Simulation summary

* hexagonal Ca-Pt-Al compound CaPtAl in P-62m: HSE12s (remark: without LO-TO splitting) top optical phonon 338 cm-1
* orthorhombic hafnium niobium titanium nitride HfNbTi2N4 in Cmmm: PET-OMAD-S (machine-learned potential) (remark: without LO-TO splitting) top optical phonon 639 cm-1
* ScInW2N6 in Pm, -2% biaxial strain in the (100) plane: HSE (remark: without LO-TO splitting) top optical phonon 1015 cm-1
* monoclinic potassium tin cadmium telluride K2SnCd2Te4 in C2/m: r²SCAN (remark: without LO-TO splitting) top optical phonon 164 cm-1
* tetragonal rubidium cadmium zirconium oxide Rb2CdZrO4 in I-4: HSE (remark: without LO-TO splitting) top optical phonon 745 cm-1
* α-VIr, [100] axis strained uniaxially by -0.5%: SG4 (remark: without LO-TO splitting) top optical phonon 344 cm-1
* Mn6InGaC2 in Fm-3m, -1% uniaxial strain along [001]: PET-OMat-S (machine-learned potential) (remark: without LO-TO splitting) top optical phonon 681 cm-1
* monoclinic WMo2S2Se4 in Cm, [010] axis strained uniaxially by -1.2%: GFN1-xTB (tight binding) (remark: without LO-TO splitting) top optical phonon 381 cm-1
* monoclinic CaN2Cl2 in C2/m, +1.6% (001) biaxial strain: r2SCAN+D3(BJ) (remark: without LO-TO splitting) top optical phonon 2410 cm-1
* trigonal HfZrS3Te in P3m1, -0.75% (0001) biaxial strain: r2SCAN+D3(BJ) (remark: without LO-TO splitting) top optical phonon 340 cm-1
* trigonal Pb3ZnS3Se in P3m1: DFT-LDA (remark: without LO-TO splitting) top optical phonon 306 cm-1
* tetragonal indium tin fluoride In2SnF4 in I4/mmm, in the In2PbF4 lattice: rVV10 (remark: without LO-TO splitting) top optical phonon 310 cm-1
* RbAu2PS4 in I222: HSE (remark: without LO-TO splitting) top optical phonon 545 cm-1
* rhombohedral ordered Sn0.125Ge0.125Si0.75 in R3m: GGA-PBEsol (remark: without LO-TO splitting) top optical phonon 474 cm-1
* orthorhombic Ga3AlAsSb3 in Pmm2: GGA-PBEsol (remark: without LO-TO splitting) top optical phonon 330 cm-1
* Cd4Hg2S3TeSe2 in Cm, -2.4% biaxial strain in the (001) plane: SevenNet-0 (machine-learned potential) (remark: without LO-TO splitting) top optical phonon 270 cm-1
* orthorhombic potassium sodium gold selenide KNaAu2Se2 in Amm2: MACE-MPA-0+D3(BJ) (machine-learned potential) (remark: doubtful: it relaxed to a cell whose proportions differ from the given one's by over 8%; without LO-TO splitting) top optical phonon 231 cm-1
* TaPt in Pmma, +2% uniaxial strain along [001], other dimensions held: GGA-PBEsol (remark: without LO-TO splitting) top optical phonon 176 cm-1
* PtS in R3m: SevenNet-0 (machine-learned potential) (remark: without LO-TO splitting) top optical phonon 413 cm-1
* B1 hafnium(IV) carbide, +2% (111) biaxial strain: GGA-PBEsol (remark: without LO-TO splitting) top optical phonon 430 cm-1
* rhombohedral ordered ZnSe0.4Te0.6 in R3m: PET-OMAD-S+D3(BJ) (machine-learned potential) (remark: without LO-TO splitting) top optical phonon 233 cm-1
* monoclinic YInSc2Al2N6 in Cm: GGA-PBEsol (remark: without LO-TO splitting) top optical phonon 666 cm-1
* orthorhombic Mg-Ni-Cu compound Mg3Ni2Cu in Cmmm: r²SCAN (remark: without LO-TO splitting) top optical phonon 309 cm-1
* tetragonal rubidium gold iodide Rb3AuI2 in I4/mmm: HISS+SOC (remark: without LO-TO splitting) top optical phonon 78 cm-1
* orthorhombic Hf-Al compound HfAl5 in Cmmm, [001] axis strained uniaxially by -1%: GGA-PBEsol (remark: without LO-TO splitting) top optical phonon 328 cm-1
* rhombohedral Ga2Al2P3Sb in R3m, +2.25% shear, axes [0001] and [1-100]: GFN1-xTB (tight binding) (remark: without LO-TO splitting) top optical phonon 453 cm-1
* alpha-magnesium dihydride, at p = 1.5 GPa: r²SCAN (remark: without LO-TO splitting) top optical phonon 1574 cm-1
* SnSi7C2Ge6 in Imm2: GGA-PBEsol (remark: without LO-TO splitting) top optical phonon 588 cm-1
* orthorhombic Ta-W-Mo compound TaW3Mo4 in Pmmm, +0.75% (100) biaxial strain: GGA-PBEsol (remark: without LO-TO splitting) top optical phonon 260 cm-1
* hexagonal Au-Sn compound AuSn in P6/mmm: MACE-MPA-0 (machine-learned potential) (remark: doubtful: it relaxed to a cell whose proportions differ from the given one's by over 8%; without LO-TO splitting) top optical phonon 116 cm-1
* tetragonal Ta-Co-Rh compound TaCoRh2 in P4/mmm: r²SCAN (remark: without LO-TO splitting) top optical phonon 244 cm-1
* tetragonal Zr-Ni-Al compound ZrNi6Al in P4/mmm, +3% equibiaxial strain in (110), other strain components zero: r²SCAN (remark: without LO-TO splitting) top optical phonon 300 cm-1